* tetragonal Ca2FeSbO6 (space group I4/m, #87): r²SCAN+U shifted to the HSE06 gap direct absorption onset at α = 1 μm⁻¹ 4.09 eV, computed absorption onset relative to the band gap 0.55 eV, direct absorption onset at α = 10 μm⁻¹ 4.37 eV, coefficient of direct absorption for 589 nm light 0.00 per μm, photovoltaic efficiency limit of a 0.5 μm film from direct optical transitions 0.0 %